BaSrF2Br2 [R-3m] by DFT-PBEsol (remark: doubtful) -> directionally averaged hole effective mass (harmonic mean) 4.180 m_0
ordered BeS0.8Te0.2 [I-4m2] by DFT-PBE -> directionally averaged hole effective mass (harmonic mean) 0.459 m_0
Tl2SnSe3 [P-1], same cell size and shape as K2SnSe3 by DFT-PBE (remark: doubtful) -> directionally averaged hole effective mass (harmonic mean) 0.469 m_0
NaLaSn2O6 [C2/m] by DFT-PBE (remark: doubtful) -> directionally averaged hole effective mass (harmonic mean) 3.106 m_0
PbCd2S3 [Cc], -3.6% uniaxial strain along [010] by DFT-PBE -> directionally averaged hole effective mass (harmonic mean) 1.101 m_0
Pb2ZrSnO6 [P4mm], same cell size and shape as Pb2ZrTiO6 by DFT-r2SCAN -> directionally averaged hole effective mass (harmonic mean) 0.609 m_0
InPS4 [I-4] by RPBE -> directionally averaged hole effective mass (harmonic mean) 0.975 m_0
Zr2SnGeO8 [Cmm2] by rSCAN -> directionally averaged hole effective mass (harmonic mean) 1.884 m_0